Computed values

Task: estimate the r2SCAN result for the (20-1) facet of MnIr2 (Cm) (outermost layer Mn2Ir, subsurface 3 Ir).
Answer: work function φ 5.00 eV